Computed values

Pd₈GeSb₂ (Immm), 121Sb Mössbauer parameters
functional: r²SCAN
δ(Sb) relative to InSb: 1.80 mm/s
antimony nuclear quadrupole coupling e²Qq: -2.15 mm/s
EFG tensor eigenvalue V_zz for Sb: 4.91 ×10²¹ V/m²
Sb-site field-gradient asymmetry parameter: 0.79

Zn₃SnSb₃ (R3̄), 121Sb Mössbauer parameters
functional: r2SCAN+rVV10
δ(Sb) relative to InSb: -0.39 mm/s
antimony nuclear quadrupole coupling e²Qq: -2.15 mm/s
EFG tensor eigenvalue V_zz for Sb: 4.91 ×10²¹ V/m²
Sb-site field-gradient asymmetry parameter: 0.73

Cu2Sb2S5 (C2/m), 121Sb Mössbauer spectrum
functional: r2SCAN+rVV10
δ(Sb) relative to InSb: -4.28 mm/s
antimony nuclear quadrupole coupling e²Qq: 8.89 mm/s
EFG tensor eigenvalue V_zz for Sb: -20.3 ×10²¹ V/m²
Sb-site field-gradient asymmetry parameter: 0.03

U₃Ir₃Sb₄ (I4̄3d), 121Sb Mössbauer parameters
functional: r²SCAN
δ(Sb) relative to InSb: 1.14 mm/s
antimony nuclear quadrupole coupling e²Qq: 3.08 mm/s
EFG tensor eigenvalue V_zz for Sb: -7.02 ×10²¹ V/m²
Sb-site field-gradient asymmetry parameter: 0.13

LaSbSe (P4/nmm), 121Sb Mössbauer parameters
functional: r2SCAN+rVV10
δ(Sb) relative to InSb: -1.00 mm/s
antimony nuclear quadrupole coupling e²Qq: 19.29 mm/s
EFG tensor eigenvalue V_zz for Sb: -44.0 ×10²¹ V/m²
Sb-site field-gradient asymmetry parameter: 0.00

Ca5Au2Sb (I4/mcm), 121Sb Mössbauer spectrum
functional: r²SCAN
δ(Sb) relative to InSb: 1.14 mm/s
antimony nuclear quadrupole coupling e²Qq: -0.29 mm/s
EFG tensor eigenvalue V_zz for Sb: 0.66 ×10²¹ V/m²
Sb-site field-gradient asymmetry parameter: 0.00

NaSb₃F₁₀ (P6₃), 121Sb Mössbauer parameters
functional: r²SCAN
δ(Sb) relative to InSb: -6.39 mm/s
antimony nuclear quadrupole coupling e²Qq: 15.84 mm/s
EFG tensor eigenvalue V_zz for Sb: -36.1 ×10²¹ V/m²
Sb-site field-gradient asymmetry parameter: 0.02

BaPt₂SnSb (P2₁/m), 121Sb Mössbauer parameters
functional: r²SCAN
δ(Sb) relative to InSb: -0.24 mm/s
antimony nuclear quadrupole coupling e²Qq: 8.24 mm/s
EFG tensor eigenvalue V_zz for Sb: -18.8 ×10²¹ V/m²
Sb-site field-gradient asymmetry parameter: 0.32

Rh₂SiSb (Pmc2₁), 121Sb Mössbauer parameters
functional: r²SCAN
δ(Sb) relative to InSb: 1.55 mm/s
antimony nuclear quadrupole coupling e²Qq: 4.50 mm/s
EFG tensor eigenvalue V_zz for Sb: -10.3 ×10²¹ V/m²
Sb-site field-gradient asymmetry parameter: 0.85

SrAlSbO₅ (C2/c), 121Sb Mössbauer parameters
functional: r²SCAN
δ(Sb) relative to InSb: 8.98 mm/s
antimony nuclear quadrupole coupling e²Qq: -1.47 mm/s
EFG tensor eigenvalue V_zz for Sb: 3.35 ×10²¹ V/m²
Sb-site field-gradient asymmetry parameter: 0.49

NiSbTe (Pmn2₁), 121Sb Mössbauer parameters
functional: r²SCAN
δ(Sb) relative to InSb: -2.02 mm/s
antimony nuclear quadrupole coupling e²Qq: -10.78 mm/s
EFG tensor eigenvalue V_zz for Sb: 24.6 ×10²¹ V/m²
Sb-site field-gradient asymmetry parameter: 0.03

FrCdSbTe₃ (P2₁/m), 121Sb Mössbauer parameters
functional: r2SCAN+rVV10
δ(Sb) relative to InSb: -6.71 mm/s
antimony nuclear quadrupole coupling e²Qq: 3.47 mm/s
EFG tensor eigenvalue V_zz for Sb: -7.93 ×10²¹ V/m²
Sb-site field-gradient asymmetry parameter: 0.13

CuPdSbS₃ (P2₁2₁2₁), 121Sb Mössbauer parameters
functional: r²SCAN
δ(Sb) relative to InSb: -4.94 mm/s
antimony nuclear quadrupole coupling e²Qq: 10.41 mm/s
EFG tensor eigenvalue V_zz for Sb: -23.8 ×10²¹ V/m²
Sb-site field-gradient asymmetry parameter: 0.34

La₃Ag₃Sb₄ (I4̄3d), 121Sb Mössbauer parameters
functional: r2SCAN+rVV10
δ(Sb) relative to InSb: 0.69 mm/s
antimony nuclear quadrupole coupling e²Qq: 7.69 mm/s
EFG tensor eigenvalue V_zz for Sb: -17.5 ×10²¹ V/m²
Sb-site field-gradient asymmetry parameter: 0.00

Pd₃Pt₂Sb (Cmmm), 121Sb Mössbauer parameters
functional: r²SCAN
δ(Sb) relative to InSb: 1.47 mm/s
antimony nuclear quadrupole coupling e²Qq: -1.82 mm/s
EFG tensor eigenvalue V_zz for Sb: 4.16 ×10²¹ V/m²
Sb-site field-gradient asymmetry parameter: 0.51

SrZrPd2Sb2 (P-3m1), 121Sb Mössbauer spectrum
functional: r²SCAN
δ(Sb) relative to InSb: 1.71 mm/s
antimony nuclear quadrupole coupling e²Qq: 1.77 mm/s
EFG tensor eigenvalue V_zz for Sb: -4.03 ×10²¹ V/m²
Sb-site field-gradient asymmetry parameter: 0.00

Zr6C4Sb (Cmcm), 121Sb Mössbauer spectrum
functional: r²SCAN
δ(Sb) relative to InSb: 1.74 mm/s
antimony nuclear quadrupole coupling e²Qq: 2.66 mm/s
EFG tensor eigenvalue V_zz for Sb: -6.06 ×10²¹ V/m²
Sb-site field-gradient asymmetry parameter: 0.63

Ca₂SbAs₂ (P4/mbm), 121Sb Mössbauer parameters
functional: r2SCAN+rVV10
δ(Sb) relative to InSb: -3.51 mm/s
antimony nuclear quadrupole coupling e²Qq: 12.26 mm/s
EFG tensor eigenvalue V_zz for Sb: -28.0 ×10²¹ V/m²
Sb-site field-gradient asymmetry parameter: 0.00

K₄Pu₃SbS₈ (R3̄m), 121Sb Mössbauer parameters
functional: r2SCAN+rVV10
δ(Sb) relative to InSb: -8.78 mm/s
antimony nuclear quadrupole coupling e²Qq: 1.74 mm/s
EFG tensor eigenvalue V_zz for Sb: -3.97 ×10²¹ V/m²
Sb-site field-gradient asymmetry parameter: 0.00

Au3Sb2 (R-3m), 121Sb Mössbauer spectrum
functional: r²SCAN
δ(Sb) relative to InSb: -2.11 mm/s
antimony nuclear quadrupole coupling e²Qq: 0.88 mm/s
EFG tensor eigenvalue V_zz for Sb: -2.00 ×10²¹ V/m²
Sb-site field-gradient asymmetry parameter: 0.00

URuSb (P6̄2m), 121Sb Mössbauer parameters
functional: r²SCAN
δ(Sb) relative to InSb: 1.67 mm/s
antimony nuclear quadrupole coupling e²Qq: -3.59 mm/s
EFG tensor eigenvalue V_zz for Sb: 8.19 ×10²¹ V/m²
Sb-site field-gradient asymmetry parameter: 0.57

Nb₄SiSb₂ (I4/mcm), 121Sb Mössbauer parameters
functional: r²SCAN
δ(Sb) relative to InSb: 1.51 mm/s
antimony nuclear quadrupole coupling e²Qq: -2.88 mm/s
EFG tensor eigenvalue V_zz for Sb: 6.57 ×10²¹ V/m²
Sb-site field-gradient asymmetry parameter: 0.29

NaSr₂SbBr₈ (P2/m), 121Sb Mössbauer parameters
functional: r2SCAN+rVV10
δ(Sb) relative to InSb: -9.82 mm/s
antimony nuclear quadrupole coupling e²Qq: -2.65 mm/s
EFG tensor eigenvalue V_zz for Sb: 6.04 ×10²¹ V/m²
Sb-site field-gradient asymmetry parameter: 0.02

MoMnSb (F4̄3m), 121Sb Mössbauer parameters
functional: r²SCAN
δ(Sb) relative to InSb: 3.22 mm/s
antimony nuclear quadrupole coupling e²Qq: -0.04 mm/s
EFG tensor eigenvalue V_zz for Sb: 0.091 ×10²¹ V/m²
Sb-site field-gradient asymmetry parameter: 0.00

Cs3CmSb2O6 (P-3m1), 121Sb Mössbauer spectrum
functional: r²SCAN
δ(Sb) relative to InSb: 0.46 mm/s
antimony nuclear quadrupole coupling e²Qq: 12.67 mm/s
EFG tensor eigenvalue V_zz for Sb: -28.9 ×10²¹ V/m²
Sb-site field-gradient asymmetry parameter: 0.00

SbICl₄ (P1), 121Sb Mössbauer parameters
functional: r2SCAN+rVV10
δ(Sb) relative to InSb: -5.37 mm/s
antimony nuclear quadrupole coupling e²Qq: 11.55 mm/s
EFG tensor eigenvalue V_zz for Sb: -26.4 ×10²¹ V/m²
Sb-site field-gradient asymmetry parameter: 0.13

CrSbS2 (R-3m), 121Sb Mössbauer spectrum
functional: r²SCAN
δ(Sb) relative to InSb: -5.49 mm/s
antimony nuclear quadrupole coupling e²Qq: -11.91 mm/s
EFG tensor eigenvalue V_zz for Sb: 27.2 ×10²¹ V/m²
Sb-site field-gradient asymmetry parameter: 0.00

CaSb₂Te₄ (R3̄m), 121Sb Mössbauer parameters
functional: r2SCAN+rVV10
δ(Sb) relative to InSb: -6.72 mm/s
antimony nuclear quadrupole coupling e²Qq: -0.31 mm/s
EFG tensor eigenvalue V_zz for Sb: 0.71 ×10²¹ V/m²
Sb-site field-gradient asymmetry parameter: 0.00

Zr₅NiSb₃ (P6₃/mcm), 121Sb Mössbauer parameters
functional: r²SCAN
δ(Sb) relative to InSb: 1.88 mm/s
antimony nuclear quadrupole coupling e²Qq: -2.58 mm/s
EFG tensor eigenvalue V_zz for Sb: 5.87 ×10²¹ V/m²
Sb-site field-gradient asymmetry parameter: 0.88

iron diantimonide (I4/mcm), 121Sb Mössbauer parameters
functional: r²SCAN
δ(Sb) relative to InSb: -2.35 mm/s
antimony nuclear quadrupole coupling e²Qq: 3.88 mm/s
EFG tensor eigenvalue V_zz for Sb: -8.84 ×10²¹ V/m²
Sb-site field-gradient asymmetry parameter: 0.15

ordered Pd₂Sb₀.₅P₀.₅ (Cmc2₁), 121Sb Mössbauer parameters
functional: r²SCAN
δ(Sb) relative to InSb: 0.40 mm/s
antimony nuclear quadrupole coupling e²Qq: 3.20 mm/s
EFG tensor eigenvalue V_zz for Sb: -7.30 ×10²¹ V/m²
Sb-site field-gradient asymmetry parameter: 0.03

Li₅SbS₄ (Immm), 121Sb Mössbauer parameters
functional: r²SCAN
δ(Sb) relative to InSb: -9.15 mm/s
antimony nuclear quadrupole coupling e²Qq: 1.26 mm/s
EFG tensor eigenvalue V_zz for Sb: 2.87 ×10²¹ V/m²
Sb-site field-gradient asymmetry parameter: 0.98